r²SCAN predicts that W self-diffusion along the Σ3 (112)[1-10] symmetric tilt grain boundary in bcc W (remark: this method missed its lab check) has a formation energy of the W vacancy of 3.13 eV and a formation energy of the W self-interstitial of 7.57 eV.